When a substitutional Hf impurity at the In site neighboring a substitutional N impurity at the O site in bixbyite indium oxide (charge 0, C1 symmetry, local vibrational mode: the only one) is calculated with RPBE at r2SCAN's lattice (remark: its lab check passed, but had no case like this), the harmonic vibrational frequency is 715 cm^-1. We ran r2SCAN on HSE06 geometries on a substitutional Mg impurity at the Si site neighboring a substitutional N impurity at the C site in 4H-silicon carbide (4H polytype, charge 0, spin 1/2, on the hexagonal site of C and the quasi-cubic site of Si, about C1 symmetry, nucleus: C with 4 Si at 1.88 to 1.90 Å, 2.88 Å from the atom with the most spin, the lower in isotropic coupling's size of 2 such) (remark: in a test radical the isotropic part was over 25% off the all-electron value) and found that its isotropic HFCC for ¹³C is 15.1 MHz and its ¹³C anisotropic hyperfine parameter b (A∥ = a + 2b) is 6.71 MHz. When a Ga atom (bonded to 4 O and 1 H; to 4 O without the defect; 1.80 Å from the defect) at an O vacancy holding one H (charge -1; as H on metal; the missing O was bonded to 1 In and 2 Ga; nearest metals Ga at 1.9 Å, Ga at 1.9 Å, Zn at 3.0 Å, Ga at 3.1 Å and Ga at 3.2 Å) in a-InGaZnO (In:Ga:Zn = 1:2:1) is calculated with LAK on r2SCAN geometries (remark: such values missed their lab check; a learned potential made the glass; it may ionize in a larger cell; metals trap two of the electrons, and in HSE06 such forms are almost never as stable as charge +1; includes a lasting rearrangement of the glass), the gallium-71 quadrupolar coupling C_Q is 13.8 MHz. We ran DFT-r2SCAN on the hcp Ru(0001) / 4 atomic planes of hcp Ti(0001) / CsCl-type RuAl(110) junction (layers named in order from the bottom, domain matching 12:10:6 in surface cells, strain within 3.7%, close-packed rows offset in azimuth by 27° then 21° relative to the preceding layer) (remark: an idealized interface) and found that its interlayer separation d (lower Ru/Ti) is 2.15 angstrom and its minimum Ru–Ti separation between Ti and the underlying Ru is 2.35 angstrom. We ran r2SCAN on HSE06 geometries on a substitutional Lu impurity at the Hf site in hafnium oxide (Pca21) (charge +1, spin 1, about C1 symmetry, nucleus: Hf with 7 O at 2.02 to 2.18 Å, 3.13 Å from the atom with the most spin) (remark: a lower, rearranged state exists; the electron may be partly the host's own; the isotropic part lacks core polarization) and found that its ¹⁷⁷Hf isotropic hyperfine parameter a_iso is -13.3 MHz and its dipolar ¹⁷⁷Hf hyperfine coupling constant T (A∥ = a_iso + 2T) is 0.34 MHz. We ran r2SCAN+rVV10 on an isolated Cl adatom on the bare InAs(110) surface (remark: not checked against measurements) and found that its adatom adsorption energy, E_ads = E(slab+atom) − E(slab) − E(atom) is -2.484 eV. When migration of the H interstitial in tantalum (P42/mnm) is calculated with RPBE on rescaled r2SCAN geometries (remark: the same calculation in r2SCAN missed its lab check on activation energies), the activation barrier for 3D migration neglecting zero-point vibrational energy is 0.48 eV and the energy barrier to diffusion in 3D with zero-point vibrational energy from r2SCAN is 0.48 eV. We ran r2SCAN+rVV10 on rescaled r2SCAN geometries on an interstitial O atom in zirconium nitride (Fm-3m) (H2O/H2 atmosphere at 1 bar per gas, in the absence of compound formation) (remark: not checked against measurements) and found that its log10 of the equilibrium concentration of dissolved O in atoms per host atom at 100 °C is -21.8, its log10 of the equilibrium concentration of dissolved O in atoms per host atom at 400 °C is -13.2 and its log10 of the equilibrium concentration of dissolved O in atoms per host atom at 800 °C is -9.1. When a Ga atom (bonded to 4 O; 2.62 Å from the defect) at interstitial H (charge -1; as a hydroxyl; nearest metals Zn at 2.5 Å, Zn at 2.6 Å, Ga at 2.6 Å, Zn at 2.7 Å and Zn at 3.0 Å) in a-InGaZnO (In:Ga:Zn = 5:1:6) is calculated with HSE06 on r2SCAN geometries (remark: such values missed their lab check; a learned potential made the glass; it may ionize in a larger cell; metals trap two of the electrons, and in HSE06 such forms are almost never as stable as charge +1; includes a lasting rearrangement of the glass), the gallium-71 quadrupolar coupling C_Q is 21.8 MHz. When the reaction Mo(PF3)4* → Mo(PF3)3* + PF3* on Mo/Si-terminated tetragonal MoSi2(110) is calculated with harmonic transition-state theory on optB88-vdW//rev-vdW-DF2 (remark: the same calculation in rev-vdW-DF2 missed its lab check on barriers; a ligand is bound by another atom than usual; an earlier saddle may be higher; no saddle was found on the path), the 300 °C reverse rate constant per site at unit coverages, log10(k/s⁻¹) is -0.9. When (Be, Ge)-codoped w-AlN with Be on 8.33% and Ge on 8.33% of cation sites (cell relaxed to zero stress, single Al40Be4Ge4N48 SQS, lowest-energy polarization inversion path found with no imposed uniformity, 48 f.u.) is calculated with DFT (LDA) (remark: not checked against measurements), the ferroelectric switching barrier is 86.9 meV per formula unit. We ran G0W0@ωB97X-D3(BJ)//ωB97X-D3(BJ) on gaseous SeO(OH) (name: hydroxooxoselenium) (remark: not checked against measurements) and found that its E_B of occupied level 7 (numbered from the HOMO, degenerate levels grouped) is 13.9 eV, its E_B of occupied level 8 (numbered from the HOMO, degenerate levels grouped) is 13.9 eV, its E_B of occupied level 9 (numbered from the HOMO, degenerate levels grouped) is 14.9 eV, its E_B of occupied level 10 (numbered from the HOMO, degenerate levels grouped) is 15.2 eV, its E_B of occupied level 11 (numbered from the HOMO, degenerate levels grouped) is 17.4 eV and its E_B of occupied level 12 (numbered from the HOMO, degenerate levels grouped) is 21.5 eV.